DFT results

DFT-HSE06 gives an ultrathin sheet of InGaS₂ a theoretical Eg (direct) of 3.078 eV. PET-OMat-S (machine-learned potential) gives trigonal CoPtNi₂Cu₂ in P3m1, #156 (1 + 1 superlattice) an elastic modulus C44 of 59.77 GPa.